Computed values

compound  symmetry  theory  result
LiHCl2  R-3m  time-dependent LDA  main peak of electron energy loss by TDDFT 19.4 eV
LiZnP  F-43m  r²SCAN, of the electrons alone  refractive index 2.961